{"formula": "CdBr₂", "sg": "No. 166", "case": "atomically thin sheet, 2L", "xc": "DFT (LDA)", "EA [eV]": 3.89}
{"formula": "CsAc₂F₇(100) slab", "sg": "No. 65", "case": "film thickness 7.8 Å", "xc": "DFT (r2SCAN)", "EA [eV]": 1.44}
{"formula": "MgYCuP₂(112̄0) slab", "sg": "No. 156", "case": "film thickness 16.0 Å", "xc": "DFT (r2SCAN)", "EA [eV]": 3.20}
{"formula": "GeAs₂", "case": "neutral v_As defect (site 4 of 4) in a sheet, periodic cell with 48 atoms", "xc": "hybrid DFT (HSE06)", "EA [eV]": 4.70}
{"formula": "Ge₂S₃Se", "case": "atomically thin sheet", "xc": "DFT (LDA)", "EA [eV]": 6.03}
{"formula": "Cu₂SiSe₃(010) slab", "sg": "No. 9", "case": "film thickness 11.6 Å", "xc": "PBEsol+U", "EA [eV]": 4.88}
{"formula": "KTlCdSnTe4", "sg": "I222", "case": "(010) surface, 12.6 Å film", "xc": "MS1", "EA [eV]": 4.09}
{"formula": "Sn2HfSiO6", "sg": "R3", "case": "sheet, 2 layers", "xc": "rVV10", "remark": "doubtful", "EA [eV]": 2.63}
{"formula": "Bi₂Sb₂Se₃Te₃", "case": "neutral Bi_Te defect (3-fold site) in a sheet, periodic cell with 20 atoms", "xc": "DFT (r2SCAN)", "remark": "doubtful", "EA [eV]": 4.93}
{"formula": "TlCuTiTe₃(010) slab", "sg": "No. 11", "case": "film thickness 3.9 Å", "xc": "DFT-PBEsol", "EA [eV]": 4.50}
{"formula": "Rb₃CoH₆(110) slab", "sg": "No. 225", "case": "film thickness 8.9 Å", "xc": "r2SCAN+rVV10", "EA [eV]": 1.57}
{"formula": "YFBr₂", "case": "neutral v_F defect in a sheet, periodic cell with 36 atoms", "xc": "AM05", "EA [eV]": 3.46}